Q: What does r2SCAN+rVV10 with HSE06 band edges give for RbLuS<sub>2</sub>(10-11) on a MgGeP<sub>2</sub>(110) substrate?
A: The valence band offset E<sub>v</sub>(film) − E<sub>v</sub>(substrate) is -1.08 eV and the conduction band offset E<sub>c</sub>(film) − E<sub>c</sub>(substrate) is 0.0657 eV.

Q: What does r2SCAN+rVV10 with HSE06 band edges give for I-42d CuPN2(110) on P63/mmc WSe2(0001), fit 2?
A: The valence band offset E<sub>v</sub>(film) − E<sub>v</sub>(substrate) is -0.951 eV and the conduction band offset E<sub>c</sub>(film) − E<sub>c</sub>(substrate) is 0.922 eV.

Q: What does r2SCAN+rVV10 with HSE06 band edges give for P2/c InNbO4(110) on R-3c InF3(10-14)?
A: The valence band offset E<sub>v</sub>(film) − E<sub>v</sub>(substrate) is 1.42 eV and the conduction band offset E<sub>c</sub>(film) − E<sub>c</sub>(substrate) is -0.149 eV.

Q: What does r2SCAN+rVV10 with HSE06 band edges give for BaHI(001) on an In<sub>2</sub>O<sub>3</sub>(100) substrate?
A: The valence band offset E<sub>v</sub>(film) − E<sub>v</sub>(substrate) is 1.72 eV and the conduction band offset E<sub>c</sub>(film) − E<sub>c</sub>(substrate) is 2.61 eV.

Q: What does r2SCAN+rVV10 with HSE06 band edges give for RbYS<sub>2</sub>(11-20) on a CaF<sub>2</sub>(111) substrate?
A: The valence band offset E<sub>v</sub>(film) − E<sub>v</sub>(substrate) is 4.59 eV and the conduction band offset E<sub>c</sub>(film) − E<sub>c</sub>(substrate) is -1.68 eV.

Task: estimate the r2SCAN+rVV10 with HSE06 band edges result for Fm-3m CaF2(111) on R-3m NaLuS2(0001).
Answer: valence band offset E<sub>v</sub>(film) − E<sub>v</sub>(substrate) -5.03 eV and conduction band offset E<sub>c</sub>(film) − E<sub>c</sub>(substrate) 1.21 eV

Q: What does r2SCAN+rVV10 with HSE06 band edges give for MgWO<sub>4</sub>(010) on a PbSe(100) substrate?
A: The valence band offset E<sub>v</sub>(film) − E<sub>v</sub>(substrate) is -3.60 eV and the conduction band offset E<sub>c</sub>(film) − E<sub>c</sub>(substrate) is 0.899 eV.

Task: estimate the r2SCAN+rVV10 with HSE06 band edges result for I4/mmm Sr2TiO4(001) on P4/nmm LaOF(001).
Answer: valence band offset E<sub>v</sub>(film) − E<sub>v</sub>(substrate) -0.592 eV and conduction band offset E<sub>c</sub>(film) − E<sub>c</sub>(substrate) -3.45 eV

Task: estimate the r2SCAN+rVV10 with HSE06 band edges result for BaMg<sub>2</sub>Bi<sub>2</sub>(10-11) on a CuGaS<sub>2</sub>(101) substrate.
Answer: valence band offset E<sub>v</sub>(film) − E<sub>v</sub>(substrate) 1.60 eV and conduction band offset E<sub>c</sub>(film) − E<sub>c</sub>(substrate) -0.00958 eV

Q: What does r2SCAN+rVV10 with HSE06 band edges give for Sr<sub>2</sub>Ta<sub>2</sub>O<sub>7</sub>(010) on a Ba<sub>2</sub>SnO<sub>4</sub>(001) substrate?
A: The valence band offset E<sub>v</sub>(film) − E<sub>v</sub>(substrate) is -1.69 eV and the conduction band offset E<sub>c</sub>(film) − E<sub>c</sub>(substrate) is -1.75 eV.

Q: What does r2SCAN+rVV10 with HSE06 band edges give for Fm-3m RbCl(110) on I-42d CuInSe2(110)?
A: The valence band offset E<sub>v</sub>(film) − E<sub>v</sub>(substrate) is -3.38 eV and the conduction band offset E<sub>c</sub>(film) − E<sub>c</sub>(substrate) is 2.17 eV.

Q: What does r2SCAN+rVV10 with HSE06 band edges give for AgScSe<sub>2</sub>(10-10) on a Ge(100) substrate?
A: The valence band offset E<sub>v</sub>(film) − E<sub>v</sub>(substrate) is -0.695 eV and the conduction band offset E<sub>c</sub>(film) − E<sub>c</sub>(substrate) is -0.0154 eV.

Q: What does r2SCAN+rVV10 with HSE06 band edges give for Lu<sub>2</sub>WO<sub>6</sub>(101) on a ZnP<sub>2</sub>(001) substrate?
A: The valence band offset E<sub>v</sub>(film) − E<sub>v</sub>(substrate) is -3.40 eV and the conduction band offset E<sub>c</sub>(film) − E<sub>c</sub>(substrate) is -0.780 eV.

Q: What does r2SCAN+rVV10 with HSE06 band edges give for AgYTe<sub>2</sub>(100) on a Si(100) substrate?
A: The valence band offset E<sub>v</sub>(film) − E<sub>v</sub>(substrate) is -0.130 eV and the conduction band offset E<sub>c</sub>(film) − E<sub>c</sub>(substrate) is 0.191 eV.

Task: estimate the r2SCAN+rVV10 with HSE06 band edges result for MgTe(10-10) on a La<sub>2</sub>SiO<sub>5</sub>(100) substrate.
Answer: valence band offset E<sub>v</sub>(film) − E<sub>v</sub>(substrate) 2.67 eV and conduction band offset E<sub>c</sub>(film) − E<sub>c</sub>(substrate) -0.454 eV

Q: What does r2SCAN+rVV10 with HSE06 band edges give for Immm Na2PtO2(001) on Pnnm CaCl2(110)?
A: The valence band offset E<sub>v</sub>(film) − E<sub>v</sub>(substrate) is 3.08 eV and the conduction band offset E<sub>c</sub>(film) − E<sub>c</sub>(substrate) is -0.779 eV.

Q: What does r2SCAN+rVV10 with HSE06 band edges give for BAs(110) on a Ca<sub>3</sub>BiN(100) substrate, lattice match 2?
A: The valence band offset E<sub>v</sub>(film) − E<sub>v</sub>(substrate) is -0.991 eV and the conduction band offset E<sub>c</sub>(film) − E<sub>c</sub>(substrate) is 0.0554 eV.

Task: estimate the r2SCAN+rVV10 with HSE06 band edges result for Immm LiC(101) on Fd-3m Ge(100), fit 3.
Answer: valence band offset E<sub>v</sub>(film) − E<sub>v</sub>(substrate) -3.70 eV and conduction band offset E<sub>c</sub>(film) − E<sub>c</sub>(substrate) 0.277 eV

Q: What does r2SCAN+rVV10 with HSE06 band edges give for AlAs(110) on an InSb(110) substrate?
A: The valence band offset E<sub>v</sub>(film) − E<sub>v</sub>(substrate) is -0.948 eV and the conduction band offset E<sub>c</sub>(film) − E<sub>c</sub>(substrate) is 0.943 eV.

Task: estimate the r2SCAN+rVV10 with HSE06 band edges result for BaCu<sub>2</sub>S<sub>2</sub>(001) on a SrMg<sub>2</sub>Sb<sub>2</sub>(0001) substrate.
Answer: valence band offset E<sub>v</sub>(film) − E<sub>v</sub>(substrate) -0.381 eV and conduction band offset E<sub>c</sub>(film) − E<sub>c</sub>(substrate) 0.356 eV

Task: estimate the r2SCAN+rVV10 with HSE06 band edges result for tetragonal HfO<sub>2</sub>(100) on a ZnRh<sub>2</sub>O<sub>4</sub>(110) substrate.
Answer: valence band offset E<sub>v</sub>(film) − E<sub>v</sub>(substrate) -2.62 eV and conduction band offset E<sub>c</sub>(film) − E<sub>c</sub>(substrate) 0.753 eV

Task: estimate the r2SCAN+rVV10 with HSE06 band edges result for R-3m Th3N4(0001) on F-43m ZnSe(111)B, fit 2.
Answer: valence band offset E<sub>v</sub>(film) − E<sub>v</sub>(substrate) 0.936 eV and conduction band offset E<sub>c</sub>(film) − E<sub>c</sub>(substrate) 0.830 eV

Q: What does r2SCAN+rVV10 with HSE06 band edges give for ZrOS(110) on an InP(110) substrate?
A: The valence band offset E<sub>v</sub>(film) − E<sub>v</sub>(substrate) is -1.65 eV and the conduction band offset E<sub>c</sub>(film) − E<sub>c</sub>(substrate) is 0.455 eV.

Task: estimate the r2SCAN+rVV10 with HSE06 band edges result for B(11-20) on a trigonal GeO<sub>2</sub>(01-11) substrate, lattice match 2.
Answer: valence band offset E<sub>v</sub>(film) − E<sub>v</sub>(substrate) 4.92 eV and conduction band offset E<sub>c</sub>(film) − E<sub>c</sub>(substrate) 1.54 eV